Simulation summary

| crystal | case | functional | remark | result |
|---|---|---|---|---|
| monoclinic (P21/c) HfO2 with Ca on 9.38% of the cation sites and compensating vacancies on 4.69% of the O sites | stress-free, one quasi-random Hf29Ca3O61 cell | LDA | - | average clamped static dielectric constant 16.6; smallest principal static relative permittivity, strain-clamped 14.6; intermediate principal static dielectric constant at constant strain 17.0; ε$_{max}$^S (static, largest principal value) 18.1 |
| tetragonal polymorph of Hf$_{0.5}$Zr$_{0.5}$O$_{2}$ (P42/nmc) with silicon replacing 3.12% of the host cations | 0 GPa, Zr$_{16}$Hf$_{15}$SiO$_{64}$ quasirandom supercell, single configuration | LDA | the same calculation in r2SCAN+rVV10 missed its lab check; functionals disagree widely | average clamped static dielectric constant 37.4; smallest principal static relative permittivity, strain-clamped 22.7; intermediate principal static dielectric constant at constant strain 43.4; ε$_{max}$^S (static, largest principal value) 46.2 |
| perovskite PbTiO3 | (001) film at -2% biaxial strain, space group P4mm, pseudocubic axes a ≤ b, single domain at 0 K and fixed strain | r2SCAN+rVV10 with PBEsol's Born charges and ε∞ | this method missed its lab check; the cell is polar, so this may be a frozen ferroelectric's response | ⟨ε$_{s}$⟩ 102; static ε$_{r}$ perpendicular to the film surface 26.4; static dielectric constant along a 141; static permittivity ε$_{b}$ 141; static relative permittivity along the c axis 26.4 |
| (111)-oriented SrTiO$_{3}$/LaAlO$_{3}$ perovskite superlattice | 1/1 cation-layer stacking, stress-free I$\bar{4}$ structure, a$_{pc}$ ≤ b$_{pc}$ ≤ c$_{pc}$, monodomain, fixed strain, T = 0 K | LDA | the same calculation in r2SCAN+rVV10 missed its lab check; a very soft mode makes the permittivity uncertain normal to the layers; omits the quantum motion that keeps real SrTiO3 non-polar | ⟨ε$_{s}$⟩ 39.6; cross-plane static dielectric constant κ 39.6; static dielectric constant along a 44.5; static permittivity ε$_{b}$ 44.5; static relative permittivity along the c axis 29.7 |
| P21/c ZrO$_{2}$ co-doped with 3.12% Y and 3.12% Ga on the cation sublattice, charge-compensated by vacancies on 1.56% of O sites | 0 GPa, Zr$_{30}$YGaO$_{63}$ quasirandom supercell, single configuration | r2SCAN | - | average clamped static dielectric constant 19.9; smallest principal static relative permittivity, strain-clamped 17.2; intermediate principal static dielectric constant at constant strain 20.6; ε$_{max}$^S (static, largest principal value) 22.0 |
| t-HfO$_{2}$:Ca (P42/nmc) with 6.25% Ca on the cation sublattice and 3.12% charge-compensating V_O on the O sublattice | in-plane lattice fixed to the polar phase's (111) plane at 0% biaxial strain, most stable orientation of this phase, one Hf$_{30}$Ca$_{2}$O$_{62}$ special quasirandom structure | LDA | the same calculation in r2SCAN+rVV10 missed its lab check; the tetragonal cell is distorted, and is tetragonal only on average | average clamped static dielectric constant 34.3; out-of-plane static permittivity at fixed strain, fourfold axis about 55° from the film normal 32.0; smallest principal static relative permittivity, strain-clamped 23.7; intermediate principal static dielectric constant at constant strain 31.2; ε$_{max}$^S (static, largest principal value) 47.9 |
| t-HfO$_{2}$:Fe (P42/nmc) with 18.8% Fe on the cation sublattice and 4.69% charge-compensating V_O on the O sublattice | 0 GPa, Hf$_{26}$Fe$_{6}$O$_{61}$ quasirandom supercell, single configuration | r2SCAN | the same calculation in r2SCAN+rVV10 missed its lab check; the tetragonal cell is distorted, and is tetragonal only on average | average clamped static dielectric constant 39.9; smallest principal static relative permittivity, strain-clamped 22.6; intermediate principal static dielectric constant at constant strain 31.9; ε$_{max}$^S (static, largest principal value) 65.2 |
| polar orthorhombic (Pca21) HfO$_{2}$ with Be on 3.12% of the cation sites and compensating vacancies on 1.56% of the O sites | (001) film, +2% biaxial strain, one Hf$_{31}$BeO$_{63}$ SQS | r2SCAN+rVV10 | not checked against measurements | average clamped static dielectric constant 23.2; static relative permittivity ε$_{r}$ along the film normal at constant strain 23.7; ε$_{∞}$ (mean) 4.64; ε$_{a}$ at fixed strain (static, long axis) 19.7; clamped static relative permittivity along b 26.1; clamped static relative permittivity along the polar axis c 23.7 |